First-principles data

We ran LAK on r2SCAN geometries on an O atom (bonded to 2 In and 2 Zn; 3.47 Å from the defect) at an O vacancy (charge 0; the missing O was bonded to 3 In and 1 Zn; nearest metals In at 1.8 Å, In at 2.0 Å, Zn at 2.5 Å, In at 2.7 Å and In at 3.5 Å) in amorphous indium-zinc oxide (1:3 In:Zn) (remark: such values missed their lab check; a learned potential made the glass; it may ionize in a larger cell) and found that its ¹⁷O quadrupole coupling C_Q (eQV_zz/h) is 2.26 MHz. When an O vacancy near the interface of Al2O3/SiO2 on Si(001) (2.6 Å into the amorphous SiO2 from interface 4, the lower (001) face of Si against SiO2, at a site bonded to 2 Si) is calculated with DFT-HSE06 (remark: one site in one model; one charge is only metastable; the defect moves or rebonds away from this site; this method missed its lab check), the thermodynamic transition level ε(+2/0) relative to the Si valence band maximum is -0.07 eV, the (+2/0) charge transition level below the CBM of Si is 1.20 eV, the thermodynamic transition level ε(+2/0) relative to the valence band maximum of amorphous Al₂O₃ is 3.09 eV, the trap depth below the conduction band of amorphous Al₂O₃, +2/0 transition is 2.34 eV, the thermodynamic transition level ε(+2/0) relative to the valence band maximum of amorphous SiO₂ is 3.58 eV and the trap depth below the conduction band of amorphous SiO₂, +2/0 transition is 3.89 eV. When a Ga vacancy near the interface of SiO₂ on the polar faces of GaN (3.9 Å into the GaN from interface 2, the N face, (000-1), of GaN against SiO2, at a site bonded to 4 N, Fermi level at the VBM of GaN, against α-Ga) is calculated with HISS (remark: one site in one model; a hybrid's energy for a metal is a doubtful reference; not checked against measurements), the E_form(q = 0) is 7.92 eV, the E_form(q = -1) is 9.61 eV and the E_form(q = -2) is 11.82 eV. We ran binary-encounter-Bethe (BEB) theory on G0W0 levels//ωB97X-D3(BJ) on gaseous Zr(O)H2 (name: dihydridooxozirconium) (remark: not checked against measurements) and found that its maximum total electron-impact ionization cross section is 7.77 Å² and its electron impact energy at maximum σ_ion is 71 eV.